- (001) GeSi<sub>2</sub> surface (I4<sub>1</sub>/amd, No. 141), H-capped slab of thickness 12.4 Å: DFT-PBEsol calculated band gap 0.83 eV
- Al<sub>3</sub>RuTa<sub>2</sub> (P6<sub>3</sub>/mmc, No. 194): BEEF-vdW (remark: doubtful: it includes the strain energy of another functional's geometry) formation energy -0.44 eV per atom
- Ca3Ir4Si4 (I-42m), Cu substituting for Ir, 1 in 12: optB88-vdW density of states within about 0.4 eV of the Fermi level 0.332 states/eV per atom
- Ni<sub>5</sub>Pt<sub>2</sub>Fe (Cmmm, No. 65), neutral missing Ni atom (VNi) (site 2 of 3), 32 atoms per supercell, pure elements as reference: DFT-r2SCAN formation energy 1.47 eV
- Al<sub>2</sub>Ga<sub>2</sub>BAs<sub>5</sub> (Cm, No. 8), neutral interstitial B (B<sub>i</sub>), 30-site supercell: DFT-r2SCAN largest shift of a host atom 0.755 Å
- (110) Sn<sub>3</sub>Ba<sub>2</sub>O<sub>8</sub> surface (C2/m, No. 12), 5.7 Å thin film: DFT-r2SCAN surface energy 0.87 J/m²
- TiRe2S3Se3 (Cm): HSEsol+SOC calculated band gap 0.53 eV
- Ni3Cu5 (Fmmm): rMS-RPBEl density of states within about 0.4 eV of the Fermi level 1.064 states/eV per atom
- Pd5Ni (R32), Cd substituting for Pd (next to 3 Ni and 9 Pd), 1 in 20: DFT-r2SCAN lattice constant a 4.728 Å, lattice constant c 13.60 Å, mean distance from the doped site to its 12 nearest neighbours 2.769 Å, change in volume per atom 1.152 %
- (001) VZrGe surface (I4/mmm, No. 139), 14.4 Å thin film: vdW-DF-C09 (remark: doubtful: it includes the strain energy of another functional's geometry) surface energy 2.12 J/m²
- Al<sub>6</sub>AsSb<sub>5</sub> (C2, No. 5): DFT-PBEsol bulk modulus 56 GPa
- Ni6Zn2C (Fm-3m), (111) surface, 12.5 Å film: r²SCAN+rVV10 surface energy 2.47 J/m²